Simulation summary

1. bare ruthenium(0001) versus amorphous SiO<sub>2</sub>, OH coverage 4.1 nm⁻², initial uptake of MoCl5 after the inhibitor bis(dimethylamino)dimethylsilane (100 Pa; a layer with a one-molecule gap in each cell wherever it stays), precursor partial pressure 10 Pa: transition-state theory on optB88-vdW//r2SCAN+rVV10 (no better than guessing on published processes) (remark: r2SCAN+rVV10 missed its lab check on sticking probabilities; first steps on ideal surfaces, not a film's selectivity; one patch of a glass that a learned potential made; the slab has a lower form; this approach missed its lab check on selectivity; uptake on Ru(0001) is rough) log10 of the relative uptake rate on Ru(0001) versus SiO<sub>2</sub> at 250 °C 4.1